At the r2SCAN+rVV10 level, hexagonal Mg (0001) on X1-La2SiO5 (010), coincidence cell 2 (remark: this method failed a lab check: work of separation) shows an interfacial work of separation of 0.816 J/m².